Calculations on ordered Mg₀.₂₅Zn₀.₇₅S (P3m1, #156) with DFT (PBE) yield an E_form of -0.97 eV/atom. Calculations on TiSiC₂ (R3m, #160) with PET-OMAD-S (machine-learned potential) yield an E_form of 0.25 eV/atom. With MS2, we obtain for K₂PbSnCl₆ (P4/mmm, #123) (remark: doubtful: it includes the strain energy of another functional's geometry) an E_form of -1.45 eV/atom. As measured, ZnS (phase not stated) has a formation enthalpy of -206 kJ/mol (298 K). Calculations on 10H-ZnS (P63mc) (started as P63mc) with DFT-LDA (remark: doubtful: it includes the strain energy of another functional's geometry) yield an E_form of -0.89 eV/atom. With MACE-MPA-0 (machine-learned potential), we obtain for AlSc2N3 (P-3m1) an E_form of -1.67 eV/atom. With PET-OMat-S (machine-learned potential), we obtain for MgCdHg3Se5 (Imm2) an E_form of -0.48 eV/atom. With DFT (PBEsol), we obtain for CdMg3S4 (P3m1) an E_form of -1.22 eV/atom. Calculations on InAl₃C₃ (P6̄m2, #187) with PET-MAD-S 1.6 (machine-learned potential) yield an E_form of 0.20 eV/atom. With DFT-LDA, we obtain for Sr₂TiTaO₆ (P4/mmm, #123) an E_form of -3.44 eV/atom. Calculations on HfZrTi₂O₈ (P422, #89) with r2SCAN meta-GGA (remark: doubtful: it includes the strain energy of another functional's geometry) yield an E_form of -3.56 eV/atom. With TPSS, we obtain for HgCoO₂ (R3m, #160) (remark: not the ground state; doubtful: it includes the strain energy of another functional's geometry) an E_form of -0.34 eV/atom. Calculations on ordered Sn₀.₅Ge₀.₅ (P6₃/mmc, #194) with r2SCAN meta-GGA yield an E_form of 0.30 eV/atom.